Computed values

Calculations on Ac2AgSbSe5 [Pnma] with r2SCAN+rVV10 yield a formation energy of -1.4 eV per atom.

With HSE06+D3, we obtain for Zn2SbI [I-42d] a formation energy of -0.2 eV per atom.

With hybrid DFT (HSE06), we obtain for intermetallic Cs4Zn2PbSn [Pmmn] a formation energy of -0.2 eV per atom.

With r2SCAN+rVV10, we obtain for cubic diamond (carbon) a formation energy of 0.1 eV per atom. Experiment gives it a formation enthalpy of 0.453 kcal/mol (diamond, 298 K).